4H-SiC(0001) with one H per top Si atom, after an uptake of 6.1 HF nm⁻² (0.98 nm² cell) was studied in r²SCAN+rVV10 (remark: a rebuilt layer, which a real surface needn't reach; from a provisional projection; on the hexagonally stacked one of this polytype's two terraces), where its ⟨ICOHP⟩ of intact Si–C back bonds, before modification, surface Si sites taking up 1 added F equals -7.02 eV and its mean ICOHP per intact Si–C back bond in the modified surface, surface Si carrying 1 added F equals -7.42 eV.